Task: estimate the PBE result for CuPt-ordered GaAlAs$_{2}$ (uniaxial ε_[0001] = +3%, ε$_{⊥}$ = 0).
Answer: softest optical mode frequency at q = 0 (negative if unstable) 69.22 cm-1

Q: What does PET-OMat-S+D3(BJ) (machine-learned potential) give for HfSSe (#10) (+1% uniaxial deformation along [001])?
A: The softest optical mode frequency at q = 0 (negative if unstable) is 60.53 cm-1.

Q: What does PBE give for TlO$_{4}$I (#216)?
A: The softest optical mode frequency at q = 0 (negative if unstable) is -106.4 cm-1.

Q: What does PBE+D3(BJ) give for hexagonal zinc thioindate (#186) (-2% uniaxial deformation along [1$\bar{1}$00])?
A: The softest optical mode frequency at q = 0 (negative if unstable) is 16.64 cm-1.